orthorhombic K2SnTe3 (space group Cmce) by r2SCAN+rVV10 → ratio of bulk to shear moduli (K/G) 1.71, longitudinal speed of sound 2.72 km s⁻¹, speed of sound (transverse waves) 1.56 km s⁻¹, mean acoustic wave velocity 1.73 km s⁻¹, Θ_D 156 K, κ_ph,min 0.30 W/m-K
rhombohedral SrY3Al8 (space group R3m) by DFT-r2SCAN → density of states at the Fermi level 0.65 per eV per atom
orthorhombic C6H8MnN2O4S (space group Cmcm) by r2SCAN+rVV10 → electron effective mass m_n* (density of states) 8.3 m0, effective density of states in the conduction band at 300 K 6e+20 per cm³, separation between the lowest conduction band and the next one of the same spin 0.00 eV, hole effective mass 6.4 m0, density-of-states mass m_d* for holes 5.2 m0, effective valence band density of states (300 K) 2.9e+20 per cm³
Ba3Sc2O5S (space group P4/mmm) by DFT-r2SCAN → electron effective mass m_n* (density of states) 0.67 m0, effective density of states in the conduction band at 300 K 1.4e+19 per cm³, energy separation to the next conduction band 1.46 eV, hole effective mass 1.5 m0, density-of-states mass m_d* for holes 3.9 m0, effective valence band density of states (300 K) 1.9e+20 per cm³
orthorhombic Zr6WRh5 (space group Immm) by DFT-r2SCAN → unscreened plasma frequency 4.05 eV, rms Fermi velocity ⟨v_F²⟩^(1/2) 3.98 ×10⁵ m/s, product of resistivity and mean free path 12.7 ×10⁻¹⁶ Ω m², minimum unscreened plasma frequency 3.64 eV, plasma frequency along the direction where it is highest 4.63 eV, resistivity scaling figure of merit ρλ for the best axis 10.2 ×10⁻¹⁶ Ω m²
Hf2ZnAs (space group P21/m) by DFT-r2SCAN → 5d-projected electron count per Hf site in the occupied bands 3.4, occupied Hf 5d band center relative to the Fermi level -2.32 eV, 3d-projected electron count per Zn site in the occupied bands 9.9, occupied Zn 3d band center relative to the Fermi level -7.85 eV, 4s-projected electron count per As site in the occupied bands 1.5, occupied As 4s band center relative to the Fermi level -12.58 eV
PrBi2O4I (space group P4/mmm) by DFT-r2SCAN → splitting of the top two valence bands 0.17 eV
orthorhombic Y2RhPt (space group Amm2) by DFT-r2SCAN → maximum ρλ over the transport axes 22.2 ×10⁻¹⁶ Ω m²